Computed values

compound & case & functional & remark & result \\
\hline
the reaction Ru(cymene)(chd)* + O* → Ru(cyclo[CH2CHCHCHCHCH])(cymene)* + OH* on Ru(0001) & chd: 1,3-cyclohexadiene, cymene: p-cymene & harmonic transition-state theory on optB88-vdW//rev-vdW-DF2 & the same calculation in rev-vdW-DF2 missed its lab check on barriers & log10 of the forward rate constant in s⁻¹ (200 °C, per site at unit coverages) -4.5; log10 of the forward rate constant in s⁻¹ (300 °C, per site at unit coverages) -1.4; log10 of the forward rate constant in s⁻¹ (400 °C, per site at unit coverages) 0.7; log10 of the backward rate constant in s⁻¹ (300 °C, per site at unit coverages) -16.5 \\
elementary step CH$_{3}$C(O)CHCHCHC* + * → CH$_{2}$C(O)CHCHCHC* + H* on Rh(211) & - & harmonic transition-state theory on r2SCAN+rVV10//rev-vdW-DF2 & the same calculation in rev-vdW-DF2 missed its lab check on barriers; the slab's lower magnetic state isn't used & log10 of the forward rate constant in s⁻¹ (200 °C) 8.0; log10 of the forward rate constant in s⁻¹ (300 °C) 8.9; log10 of the forward rate constant in s⁻¹ (400 °C) 9.5; log10 of the backward rate constant in s⁻¹ (300 °C, per site at unit coverages) 7.2 \\
elementary step CH$_{3}$NC(CH$_{3}$)NC* + * → CH$_{2}$NC(CH$_{3}$)NC* + H* on Ir(111) & - & harmonic transition-state theory on rev-vdW-DF2 & this method missed its lab check on barriers & log10 of the forward rate constant in s⁻¹ (200 °C) 8.6; log10 of the forward rate constant in s⁻¹ (300 °C) 9.4; log10 of the forward rate constant in s⁻¹ (400 °C) 9.9; log10 of the backward rate constant in s⁻¹ (300 °C, per site at unit coverages) 5.0 \\
reaction SiH2OC(CH3)(CHC(CH3)(O))* → acac* + SiH2* on Ni/Si-terminated NiSi(010) (axes b < a < c) & acac: acetylacetonate & harmonic transition-state theory on RPBE//rev-vdW-DF2 & - & log10 of the forward rate constant in s⁻¹ (200 °C) 12.1; log10 of the forward rate constant in s⁻¹ (300 °C) 12.2; log10 of the forward rate constant in s⁻¹ (400 °C) 12.3; log10 of the backward rate constant in s⁻¹ (300 °C, per site at unit coverages) 6.1 \\
the reaction MoO2F* → MoOF* + O* on Mo(321) & - & harmonic transition-state theory on rev-vdW-DF2 & this method missed its lab check on barriers & log10 of the forward rate constant in s⁻¹ (200 °C) 6.1; log10 of the forward rate constant in s⁻¹ (300 °C) 7.4; log10 of the forward rate constant in s⁻¹ (400 °C) 8.3; log10 of the backward rate constant in s⁻¹ (300 °C, per site at unit coverages) 4.1 \\
MoSi$_{2}$(110) surface step CHNH(a) → CNH(a) + H(a) (tetragonal phase, Mo/Si-terminated) & - & harmonic transition-state theory on r2SCAN+rVV10//rev-vdW-DF2 & the same calculation in rev-vdW-DF2 missed its lab check on barriers; a much lower path may exist & log10 of the forward rate constant in s⁻¹ (200 °C) -1.7; log10 of the forward rate constant in s⁻¹ (300 °C) 1.4; log10 of the forward rate constant in s⁻¹ (400 °C) 3.5; log10 of the backward rate constant in s⁻¹ (300 °C, per site at unit coverages) 8.2 \\
reaction Ti(CH3NCH2)(N(CH3)2)2(Cp)* → Ti(N(CH3)2)2(Cp)* + CH3NCH2* on Si-terminated C54-TiSi2(111) & - & harmonic transition-state theory on r2SCAN+rVV10//rev-vdW-DF2 & the same calculation in rev-vdW-DF2 missed its lab check on barriers & log10 of the forward rate constant in s⁻¹ (200 °C) -3.8; log10 of the forward rate constant in s⁻¹ (300 °C) -0.8; log10 of the forward rate constant in s⁻¹ (400 °C) 1.2; log10 of the backward rate constant in s⁻¹ (300 °C, per site at unit coverages) -8.7 \\
AlHI$_{2}$* → AlI$_{2}$* + H* on the Al-terminated Al$_{3}$Ta(110) surface & - & harmonic transition-state theory on optB88-vdW//rev-vdW-DF2 & the same calculation in rev-vdW-DF2 missed its lab check on barriers & log10 of the forward rate constant in s⁻¹ (200 °C) 6.4; log10 of the forward rate constant in s⁻¹ (300 °C) 7.7; log10 of the forward rate constant in s⁻¹ (400 °C) 8.6; log10 of the reaction probability per collision from the gas (300 °C) 0.0 \\
the reaction Mo(C6H6)(NH3)* → Mo(NH3)* + C6H6* on Mo/N-terminated β-Mo2N(001) & - & harmonic transition-state theory on rev-vdW-DF2 & this method missed its lab check on barriers; close to its periodic image, so may depend on the cell's size & log10 of the forward rate constant in s⁻¹ (200 °C) 5.0; log10 of the forward rate constant in s⁻¹ (300 °C) 6.5; log10 of the forward rate constant in s⁻¹ (400 °C) 7.6 \\
CH$_{2}$CHO* + O* -> CHCHO* + OH* on W (110) & - & harmonic transition-state theory on rev-vdW-DF2 & this method missed its lab check on barriers & log10 of the forward rate constant in s⁻¹ (200 °C, per site at unit coverages) -0.4; log10 of the forward rate constant in s⁻¹ (300 °C, per site at unit coverages) 1.9; log10 of the forward rate constant in s⁻¹ (400 °C, per site at unit coverages) 3.6; log10 of the backward rate constant in s⁻¹ (300 °C, per site at unit coverages) 8.1 \\
reaction of adsorbed Al(CH$_{3}$)$_{2}$ with adsorbed TiCl$_{4}$ to give adsorbed Al(CH$_{3}$)$_{2}$Cl and adsorbed TiCl$_{3}$ on Al-terminated γ-TiAl(110) & - & harmonic transition-state theory on r2SCAN+rVV10//rev-vdW-DF2 & the same calculation in rev-vdW-DF2 missed its lab check on barriers; the energy of spin polarization is rev-vdW-DF2's; only an estimate, as no saddle converged; the slab's lower magnetic state isn't used & log10 of the forward rate constant in s⁻¹ (200 °C, per site at unit coverages) 8.2; log10 of the forward rate constant in s⁻¹ (300 °C, per site at unit coverages) 8.9; log10 of the forward rate constant in s⁻¹ (400 °C, per site at unit coverages) 9.4; log10 of the backward rate constant in s⁻¹ (300 °C, per site at unit coverages) 9.7 \\